Calculated properties

At the PBE+D3(BJ) level, HgO in P3_221 (uniaxially strained by +1.5% along [1-100]) (remark: doubtful) shows a ⟨d_NN⟩ of 2.070 Å, a min. O–1NN distance of 2.070 Å and a d_max from O to its first coordination shell of 2.071 Å. At the GGA-PBEsol level, AuIn4 in C2/m (uniaxial strain ∥ [010]: +1.6%, transverse dimensions constant) shows a ⟨d_NN⟩ of 2.941 Å, a min. Au–1NN distance of 2.805 Å and a d_max from Au to its first coordination shell of 2.810 Å. At the GGA-PBEsol level, GeSi3O8 in Cmmm (+3% biaxial strain in the (001) plane, other dimensions held) shows a ⟨d_NN⟩ of 1.791 Å, a min. Si–1NN distance of 1.774 Å and a d_max from Si to its first coordination shell of 1.927 Å. At the GGA-PBE level, ScRu in Pm-3m (keeping the ScPt lattice) shows a ⟨d_NN⟩ of 2.861 Å and an average nearest-neighbor distance at the 8-coordinate Ru site of 2.861 Å. According to GGA-PBEsol, a 2D slab of GaSe (both in-plane lattice constants changed by -2%) has a ⟨d_NN⟩ of 2.433 Å, a vertical distance between the top and bottom atoms of 4.852 Å, a min. Ga–1NN distance of 2.428 Å and a d_max from Ga to its first coordination shell of 2.438 Å. According to GGA-PBE, a sheet of ZrSnS2Se2 (+1% biaxial strain in its plane) has a ⟨d_NN⟩ of 2.640 Å, a vertical distance between the top and bottom atoms of 3.200 Å, a min. Zr–1NN distance of 2.579 Å and a d_max from Zr to its first coordination shell of 2.786 Å. At the GGA-PBE level, GeSiO4 in I4_1md (keeping the SnSiO4 lattice) shows a ⟨d_NN⟩ of 1.868 Å and an average nearest-neighbor distance at the 6-coordinate Ge site of 1.995 Å. At the GGA-PBEsol level, a 2D slab of PbCl2 (uniaxially strained by +1% along a shortest lattice vector) shows a ⟨d_NN⟩ of 2.894 Å, a vertical distance between the top and bottom atoms of 2.954 Å, a min. Cl–1NN distance of 2.894 Å and a d_max from Cl to its first coordination shell of 2.898 Å. According to GGA-PBE, Al8C3Si3 in Cm ((001) plane strained biaxially by +2%, remaining dimensions unchanged) has a ⟨d_NN⟩ of 2.175 Å, a min. C–1NN distance of 1.970 Å and a d_max from C to its first coordination shell of 2.194 Å. According to rev-vdW-DF2, W2Mo2Se3Te5 in P3m1 (+1.6% biaxial strain in the (0001) plane, other dimensions held) has a ⟨d_NN⟩ of 2.670 Å, a min. W–1NN distance of 2.731 Å and a d_max from W to its first coordination shell of 2.733 Å. At the GGA-PBEsol level, CsCl-type GdCd in Pm-3m (keeping the TmCd lattice) shows a ⟨d_NN⟩ of 3.203 Å and an average nearest-neighbor distance at the 8-coordinate Gd site of 3.203 Å. At the GGA-PBE level, Pb2SnSe4 in Ama2 (keeping the Pb2SnS4 lattice) shows a ⟨d_NN⟩ of 2.678 Å and a d_avg (Se site to first-shell neighbours) of 2.557 Å. At the GGA-PBE level, CrFe3O6 in R3 ((0001) plane strained biaxially by +2%, remaining dimensions unchanged) shows a ⟨d_NN⟩ of 1.960 Å, a min. Cr–1NN distance of 1.961 Å and a d_max from Cr to its first coordination shell of 2.024 Å. According to rev-vdW-DF2, V2WMoTe8 in Pmm2 ((010) plane strained biaxially by +1.5%, remaining dimensions unchanged) has a ⟨d_NN⟩ of 2.708 Å, a min. Te–1NN distance of 2.695 Å and a d_max from Te to its first coordination shell of 2.755 Å. At the GGA-PBEsol level, RuAl in P4/mmm (keeping the RuNi lattice) shows a ⟨d_NN⟩ of 2.564 Å and an average nearest-neighbor distance at the 12-coordinate Al site of 2.564 Å. At the LDA level, Ni4GeSi3 in Pm (+1.5% uniaxial strain along [001], other dimensions held) shows a ⟨d_NN⟩ of 2.262 Å, a min. Ni–1NN distance of 2.240 Å and a d_max from Ni to its first coordination shell of 2.759 Å.